compound; symmetry; case; theory; remark; result
SnHfTe4; I-4; -1.2% (001) biaxial strain; DFT-PBEsol; doubtful: the gap is so narrow that the bands may be inverted; average electron effective mass 0.60 m0
Sb2Te3 (antimony telluride); -; freestanding sheet, under an in-plane biaxial strain of +0.5%; DFT-PBE; -; EA 4.41 eV
Rb2HfF6 (rubidium hexafluorohafnate); P-3m1; -; SCAN; doubtful; directional harmonic mean hole mass ⟨1/mh*⟩⁻¹ 8.288 m0
MoIrSi; F-43m; -; DFT-PBEsol; -; mean atomic volume 16.3 Å³/atom
BiSbSeTe2; -; freestanding sheet, under an in-plane biaxial strain of -1.5%; DFT-PBEsol; -; average electron effective mass 0.09 m0
ordered Hf0.5Ti0.5SSe; -; freestanding sheet; DFT-PBEsol; -; VBM depth below vacuum 5.53 eV
theta-Ga2Cu; P4/mmm; -0.75% (001) biaxial strain; MACE-MPA-0 (machine-learned potential); -; "strain-induced change in total energy 0.580 meV/atom; direction-averaged in-plane stress σip (positive for tension) -0.803 GPa"
AgHf2; I4/mmm; -; DFT-PBEsol; -; "lattice parameter a 3.178 Å; length of lattice vector c 11.78 Å; ρ_calc 12.98 g/cm³; mean nearest-neighbor separation 2.966 Å; min. Ag–1NN distance 2.966 Å; longest center-to-vertex distance in the Ag coordination polyhedron 3.178 Å"